DFT results

According to transition-state theory on rev-vdW-DF2//r2SCAN+rVV10, the reaction HfCl4 → HfCl3* + Cl* at a full inhibitor layer of (dimethylamino)trimethylsilane (bound by SiMe3(NMe2) → SiC3H9* + C2H6N*; 0.7 per nm²) on dried a-SiO₂ with strained, exposed Si sites and 1.4 free OH/nm² (A = 1.45 nm², P = 10 Pa) (remark: not checked against measurements; one patch of a glass that a learned potential made; the product can fall back, so it assumes a further step that takes 1 s; the slab has a lower form; with estimated vibrations) has a log10 of the site-normalised net rate (s⁻¹) at 150 °C, parallel reactions not considered of -1.8, a log10 of the site-normalised net rate (s⁻¹) at 250 °C, parallel reactions not considered of -2.9 and a log10 of the site-normalised net rate (s⁻¹) at 350 °C, parallel reactions not considered of -4.5.
At the transition-state theory on HSE06-D3(BJ)//r2SCAN+rVV10 level, the reaction EtOH → OEt* + H* (by O-H scission; EtOH = ethanol) on wurtzite CoO(0001) with 5.7 bridging OH per nm² (a model of native cobalt oxide) (A = 1.40 nm², P = 10 Pa) (remark: r2SCAN+rVV10 missed its lab check on sticking probabilities; includes a rearrangement of the surface; no saddle was found; the product can fall back, so it assumes a further step that takes 1 s) shows a log10 of the site-normalised net rate (s⁻¹) at 150 °C, parallel reactions not considered of 1.4, a log10 of the site-normalised net rate (s⁻¹) at 250 °C, parallel reactions not considered of -1.4, a log10 of the site-normalised net rate (s⁻¹) at 350 °C, parallel reactions not considered of -3.3 and a log10 of the site-normalised net rate (s⁻¹) at 450 °C, parallel reactions not considered of -4.7.
According to transition-state theory on r2SCAN+rVV10, the reaction [C6H5S]* + HfCl4 → Cl* + [C6H5S]HfCl3 at a full inhibitor layer of benzenethiol (bound by PhSH → C6H5S* + ½ H2; 5.4 per nm²) on Cu(111) (clean surface) (A = 1.48 nm², P = 10 Pa) (remark: not checked against measurements; from a constrained structure, not a true saddle; the top may be a constrained point on the way into the layer; with estimated vibrations) has a log10 of the site-normalised net rate (s⁻¹) at 150 °C, parallel reactions not considered of -14.2, a log10 of the site-normalised net rate (s⁻¹) at 250 °C, parallel reactions not considered of -11.5 and a log10 of the site-normalised net rate (s⁻¹) at 350 °C, parallel reactions not considered of -9.6.
At the transition-state theory on r2SCAN+rVV10 level, the reaction RuCpEt(CO)2 → Ru(C5H5)Et(CO)* + CO* (RuCpEt(CO)2 = dicarbonyl(cyclopentadienyl)(ethyl)ruthenium) at a full inhibitor layer of butanethiol (bound by BuSH → C4H9S* + ½ H2; 5.7 per nm²), less one molecule per cell, on Ru(0001) (clean surface) (A = 1.57 nm², P = 10 Pa) (remark: not checked against measurements; from a constrained structure, not a true saddle; the inhibitors move aside, over an unknown barrier; the top may be a constrained point on the way into the layer; with estimated vibrations) shows a log10 of the site-normalised net rate (s⁻¹) at 150 °C, parallel reactions not considered of -11.8 and a log10 of the site-normalised net rate (s⁻¹) at 250 °C, parallel reactions not considered of -10.0.
At the transition-state theory on optB88-vdW//r2SCAN+rVV10 level, the reaction [C6H5N]H* + SiH3(NSi2H6) → [C6H5N]SiH3* + disilazane at a full inhibitor layer of aniline (bound by aniline → C6H6N* + ½ H2; 2.7 per nm²) on bare W(110) (1.48 nm² cell, gas at 10 Pa) (remark: not checked against measurements; from a constrained structure, not a true saddle; other bonds change too; with estimated vibrations) shows a log10 of the site-normalised net rate (s⁻¹) at 150 °C, parallel reactions not considered of -3.1, a log10 of the site-normalised net rate (s⁻¹) at 250 °C, parallel reactions not considered of -3.4 and a log10 of the site-normalised net rate (s⁻¹) at 350 °C, parallel reactions not considered of -3.5.
At the transition-state theory on ωB97M-V//r2SCAN+rVV10 level, the reaction Ru(PhEt)(Et-chd) → Ru(PhEt)* + Et-chd (Ru(PhEt)(Et-chd) = (1-ethyl-1,4-cyclohexadiene)(ethylbenzene)ruthenium) on bare amorphous Al₂O₃ surface (A = 1.11 nm², P = 10 Pa) (remark: r2SCAN+rVV10 missed its lab check on sticking probabilities; a higher saddle may lie on the way; a lower path may exist; crowded by its periodic images; includes a rearrangement of the surface; one patch of a glass that a learned potential made; the saddle may be that of another motion) shows a log10 of the site-normalised net rate (s⁻¹) at 150 °C, parallel reactions not considered of -6.6, a log10 of the site-normalised net rate (s⁻¹) at 250 °C, parallel reactions not considered of -2.3, a log10 of the site-normalised net rate (s⁻¹) at 350 °C, parallel reactions not considered of 0.5 and a log10 of the site-normalised net rate (s⁻¹) at 450 °C, parallel reactions not considered of 1.4.
According to transition-state theory on HSE06-D3(BJ)//r2SCAN+rVV10, the reaction MoH2(C5H5)* + H2 → MoH3* + CpH on amorphous Si3N4 with 4.3 NH2 and 4.3 NH per nm², carrying the product of N-H* + MoCp2H2 → N-MoH2(C5H5)* + CpH (A = 1.16 nm², P = 10 Pa) (remark: not checked against measurements; a lower path may exist; includes a rearrangement of the surface; its edge-sharing tetrahedra may be unusually reactive; one patch of a glass that a learned potential made; the product can fall back, so it assumes a further step that takes 1 s; the slab has a lower form; with estimated vibrations) has a log10 of the site-normalised net rate (s⁻¹) at 150 °C, parallel reactions not considered of -18.3, a log10 of the site-normalised net rate (s⁻¹) at 250 °C, parallel reactions not considered of -17.0, a log10 of the site-normalised net rate (s⁻¹) at 350 °C, parallel reactions not considered of -14.9 and a log10 of the site-normalised net rate (s⁻¹) at 450 °C, parallel reactions not considered of -11.9.
According to transition-state theory on HSE06-D3(BJ)//r2SCAN+rVV10, the reaction O-H* + HfCp(NMe2)3 → O-Hf(C5H5)(NMe2)2* + HNMe2 (HfCp(NMe2)3 = (cyclopentadienyl)tris(dimethylamido)hafnium) on hydroxylated monoclinic HfO₂(-111) slab with a terminal OH density of 2.3 nm⁻² and a bridging OH density of 2.3 nm⁻² (A = 1.31 nm², P = 10 Pa) (remark: r2SCAN+rVV10 missed its lab check on sticking probabilities; a lower path may exist) has a log10 of the site-normalised net rate (s⁻¹) at 150 °C, parallel reactions not considered of 4.1, a log10 of the site-normalised net rate (s⁻¹) at 250 °C, parallel reactions not considered of 4.1, a log10 of the site-normalised net rate (s⁻¹) at 350 °C, parallel reactions not considered of 4.0 and a log10 of the site-normalised net rate (s⁻¹) at 450 °C, parallel reactions not considered of 4.0.